Calculated properties

crystal	space group	case	theory	pairing energy (> 0 is attractive) for Fermi energy at mid-gap [eV]	pairing energy (> 0 is attractive) for Fermi energy at the conduction band edge [eV]	pairing energy (> 0 is attractive) for neutral pair from neutral constituents [eV]
HfO2	Pca21	La on Hf's site next to Y on Hf's site	HSE06	-0.12	-0.12	0.74